Simulation summary

Calculations on interstitial Fe in diamond cubic Si in Fd-3m (in the growth that favours it most) with r²SCAN with HSE06 band edges yield a charge-state +2 formation energy (E$_F$ at the VB maximum) of 2.10 eV, a charge-state +1 formation energy (E$_F$ at the VB maximum) of 1.91 eV, a charge-state 0 formation energy (E$_F$ at the VB maximum) of 2.37 eV and a charge-state -1 formation energy (E$_F$ at the VB maximum) of 3.96 eV.

Calculations on the (001) surface plane of TiCu$_3$ in Pmmn (top layer 2 Cu, then Cu) with r2SCAN meta-GGA yield an isotropic part of the surface stress tensor (positive for tension) of 1.9 N/m.

With HSE06 hybrid DFT, we obtain for the (111) surface plane of calcium dioxide in C2/c (top layer O, then Ca, O and O, from the bulk band edges) an electron affinity χ of 0.2 eV.

Calculations on substitutional erbium on the mercury site in Cu$_2$HgGeTe$_2$Se$_2$ in C2 with r²SCAN+rVV10 with HSE06 band edges (remark: 4f levels left out) yield a (+1/0) defect level above the top of the valence band of 0.42 eV and a (+1/0) defect level below the bottom of the conduction band of 0.00 eV.

Calculations on N on O's site in AgZnPO4 in P21/c (site 4e at 0.48 0.54 0.72, in the growth that favours it most) with r²SCAN with HSE06 band edges yield a charge-state +1 formation energy (E$_F$ at the VB maximum) of 4.09 eV, a charge-state 0 formation energy (E$_F$ at the VB maximum) of 3.98 eV and a charge-state -1 formation energy (E$_F$ at the VB maximum) of 6.01 eV.

With DD-RSH-CAM, we obtain for an oxygen-site vacancy in yavapaiite-type BaGe(PO$_4$)$_2$ (site 4i at 0.32 0 0.88) (remark: further charges may be stable) a (+2/0) defect level above the top of the valence band of 4.71 eV and a (+2/0) defect level below the bottom of the conduction band of 4.39 eV.

Calculations on the (110) surface plane of normal spinel magnesium gallium oxide (top layer half a layer of O, then half a layer of Ga, half a layer of O and MgGaO$_2$) with r2SCAN meta-GGA yield an outward relaxation of surface O atoms relative to the slab center of 0.01 Å.

With r²SCAN+rVV10, we obtain for the (10$\bar{1}$) surface plane of Ba$_2$GeSe$_4$ in P2$_1$/m (top layer Ba, then Se, from the bulk band edges) a VBM depth below vacuum of 4.3 eV.

With r2SCAN meta-GGA, we obtain for BaCuSeF in P4/nmm a ΔH$_f$ of -2.3 eV atom⁻¹.

With HSE06 hybrid DFT, we obtain for an aluminum-site vacancy in Ca$_3$Al$_3$NbSi$_2$O$_{14}$ in P321 a (+3/+1) defect level above the top of the valence band of 1.11 eV, a (+3/+1) defect level below the bottom of the conduction band of 4.49 eV, a (+1/−1) defect level above the top of the valence band of 2.09 eV, a (+1/−1) defect level below the bottom of the conduction band of 3.50 eV, a (−1/−3) defect level above the top of the valence band of 2.12 eV and a (−1/−3) defect level below the bottom of the conduction band of 3.47 eV.

Calculations on the (001) surface plane of LaMnCoGe$_2$ in I$\bar{4}$m2 (top layer La, then Ge) with r2SCAN meta-GGA yield an electron work function of 2.5 eV.

Calculations on the (010) surface plane of Ba$_2$CaIn$_2$P$_4$ in C2/m (top layer Ba$_2$CaIn$_2$P$_4$, then Ba$_2$CaIn$_2$P$_4$) with r²SCAN+rVV10 yield an offset of occupied surface levels above the VB edge of 0.18 eV, an offset of the empty surface band minimum below the bulk CBM of 0.40 eV and an isotropic part of the surface stress tensor (positive for tension) of 0.9 N/m.

Calculations on interstitial Ta in Cu3TaTe4 in P-43m with r²SCAN+rVV10 with HSE06 band edges yield a zero-phonon line energy E$_{ZPL}$ for capture of a hole by the defect with charge 0 of 1.13 eV, a structural relaxation energy after a defect of charge 0 captures a hole of 0.04 eV, an emission peak energy for radiative hole capture in charge state 0 of 1.09 eV and an emission FWHM at 300 K for hole capture in charge state 0 of 0.11 eV.

With r2SCAN meta-GGA, we obtain for the (001) surface plane of Ba$_2$WO$_5$ in Pnma (top layer Ba, then O, from the bulk band edges) a VBM depth below vacuum of 4.0 eV.

Calculations on a neutral yttrium-site vacancy in YPdIn in P$\bar{6}$2m (Y-rich) with r2SCAN meta-GGA yield a ΔE$_f$ of 3.3 eV.

Calculations on a neutral oxygen-site vacancy in lanthanum heptatantalate in P$\bar{6}$c2 (site 4h at 1/3 2/3 0.17, O-rich) with r2SCAN meta-GGA yield a ΔE$_f$ of 4.7 eV.